Calculated properties

According to HSE06 on r2SCAN geometries, the nearest metal to an H on metal at an O vacancy holding two H (charge 0) in amorphous In-Ga-Zn-O (In:Ga:Zn = 1:3:2) (remark: such values missed their lab check; a learned potential made the glass; some sites aren't minima in HSE06; some sites include a lasting rearrangement of the glass) has a size of the quadrupole coupling C_Q of ⁷¹Ga (mean over 8 sites where that is Ga) of 18.6 MHz, a size of the quadrupole coupling C_Q of ⁷¹Ga (lowest of 8 sites where that is Ga) of 8.5 MHz, a size of the quadrupole coupling C_Q of ⁷¹Ga (highest of 8 sites where that is Ga) of 28.9 MHz and a scatter (1σ) of the size of the quadrupole coupling C_Q of ⁷¹Ga (over 8 sites where that is Ga) of 8.0 MHz.
According to rev-vdW-DF2, the reaction Al(N(CH3)2)2(iPr-amd)* → Al(N(CH3)2)2* + iPr-amd* on Al/Co-terminated CoAl(110) (iPr-amd: N,N'-diisopropylacetamidinate) has a Al-N distance in the transition state (breaking bond) of 2.47 Å, a magnitude of the transition state's imaginary frequency (rigid slab) of 50 cm-1, a net Bader charge on the adsorbate in the transition state of -0.39 e and a zero-point correction to the forward barrier of -0.07 eV.